gaseous Mo(NCMe)2, name: bis(acetonitrile)molybdenum / ωB97M-V without VV10//ωB97X-D3(BJ) (remark: not checked against measurements) / mean static electronic polarizability: 16.0 Å³